## CaLa₂SnO₆ [P2₁/c]
DD-r2SCANH with spin-orbit coupling results
calculated band gap: 6.94 eV

## Li₁₅Cu₈Sn₆ [P-3]
r2SCAN meta-GGA results
calculated band gap: 0.00 eV

## CsLaHg₂Cd₂ [P-3m1]
r2SCAN meta-GGA results
volume: 33.7 Å³/atom

## Ti₆H [P-31m]
r2SCAN meta-GGA results
formation energy: -0.06 eV/atom